MoSi₂ in I4/mmm, no. 139, boron trapped by the molybdenum vacancy, B next to 4 Si and 3 Mo, including the vacancy's formation, B taken from B2H6 with release of H2, removed Mo referred to the pure element / PBEsol on rescaled r2SCAN geometries (remark: not checked against measurements; vacancy energies converge slowly with the cell's size in this crystal) / solution energy E_sol excluding zero-point energy 5.37 eV / energy of dissolution (r2SCAN ZPVE included) 5.06 eV
gaseous GaMe(nBu), name: butyl(methyl)gallium / G0W0@ωB97X-D3(BJ)//ωB97X-D3(BJ) (remark: not checked against measurements) / ionization energy of occupied level 13, counted from the highest, degenerate levels grouped 21.7 eV / ionization energy of occupied level 14, counted from the highest, degenerate levels grouped 23.0 eV / ionization energy of occupied level 15, counted from the highest, degenerate levels grouped 25.3 eV / ionization energy of occupied level 16, counted from the highest, degenerate levels grouped 25.3 eV
TiO₂ with an amorphous structure, reaction Ti-O + HCl → Ti-Cl + H-O of one molecule with one Ti-O bond, at one 2.08 Å bond picked for a low transition state and for a low product, with the attacked Ti bonded to 5 O, and the leaving O to 2 Ti at an angle of 143° to the bond, in the product / r2SCAN+rVV10 (remark: a learned potential made the glass; other bonds change too; the molecule falls apart with no barrier; the attacked bond doesn't fully break) / interatomic distance from the attacked Ti center to the leaving-group O 2.28 Å / distance from the molecule-derived Cl to the attacked Ti site 2.60 Å / Cl(molecule)–H(transferred) distance 3.11 Å / O···H distance (leaving atom to transferred atom) 0.98 Å
reaction W((CH3)3CN)2(N(CH3)2)2(g) + 12 O2(g) → W(s) + 12 CO2(g) + 15 H2(g) + 2 N2(g) / RPBE//rev-vdW-DF2 (remark: this method missed its lab check, putting depositions too far uphill) / electronic energy of reaction -41.82 eV / Gibbs free energy of reaction at 200 °C and 1 bar partial pressure of each gas -53.67 eV / Gibbs free energy of reaction at 300 °C and 1 bar partial pressure of each gas -55.58 eV / Gibbs free energy of reaction at 400 °C and 1 bar partial pressure of each gas -57.52 eV
α-quartz SiO₂(0001) with 9.7 geminal silanols per nm² after substituting Cl for 6.3 OH per nm², one impact of a neutral 25 eV Ar atom, incident along the normal, on a line that passes 1.52 Å from Cl 0.7 Å above the top and 1.33 Å from O 2.2 Å below the top, slab at 0 K, at the moment of the greatest force on the projectile / r2SCAN+rVV10 on r2SCAN geometries (remark: not checked against measurements; one trajectory, not a mean) / potential energy change ΔE_pot from the resting slab and far-off projectile 9.91 eV
Nb in Im-3m, Re on Nb's site / r²SCAN (remark: the same calculation in PBEsol missed its lab check) / diagonal component of the isotropic elastic dipole tensor, P_11 = P_22 = P_33 (positive for lattice expansion) -4.7 eV
Ru(0001), with a full layer of H in fcc hollows, C atom (in C8H21HfO4; bonded to 3 H and C; C-C 1.51 Å) of reacted Hf(OEt)4 (turned into C8H21HfO4 (with H from the slab, on Ru)), coverage 0.63 per nm² / r2SCAN ΔSCF on r2SCAN+rVV10 geometries (remark: its lab check passed, but had no case like this; other products may be lower; the hole is probably overscreened in this small cell) / binding energy of the C 1s photoemission line (zero at the Fermi level, calibrated using one measured line) 285.35 eV
gas-phase dissociative electron attachment e⁻ + S(OiPr)2 → S(OiPr) + OiPr⁻ / B2GP-PLYP-D3(BJ)//ωB97X-D3(BJ) (remark: not checked against measurements) / thermodynamic threshold (T = 0 K) 0.94 eV
thermal ALD of Ni2Al3 on Al-terminated Ni2Al3(10-11) from Ni(acac)2, then Al(CH3)3, doses: 10 Pa for 2 s then 100 Pa for 10 s, with 5 s purges, acac: acetylacetonate / a mean-field microkinetic model on RPBE//rev-vdW-DF2 (worse than guessing on published processes) (remark: this model missed its lab check; the precursor already loosens a ligand as it lands; the model has no sink for the precursor's carbon, so any that stays limits growth; no growth of Ni2Al3, with solid Al2O3 favoured; that may be false, as this functional puts deposition too far uphill) / net Al gain per ALD cycle at a substrate temperature of 100 °C 0.00 atoms/nm² / net Ni gain per ALD cycle at a substrate temperature of 100 °C 0.00 atoms/nm²
Ge atom inserted into amorphous In₂O₃, charge +4, mean over cells' lowest sites / r²SCAN (remark: this method missed its lab check; a learned potential made the glass) / distance between Ge and the closest atom 1.75 Å
wurtzite-type GaN with zinc substituted on 12.5% and tin on 12.5% of the cation sites, stress-free, one quasi-random Ga36Zn6Sn6N48 cell, lowest unconstrained path found for polarization reversal in 48 formula units / r²SCAN (remark: not checked against measurements) / polarization switching barrier 101.8 meV per formula unit
post-reaction complex of the abstraction Ti(CH₃)Cl₃ + NH₂ → Ti(CH₂)Cl₃ + NH₃ in the gas phase, doublet / PW6B95-D3(BJ)//ωB97X-D3(BJ) (remark: not checked against measurements) / ΔH(298 K) relative to separated reactants -92.9 kJ mol⁻¹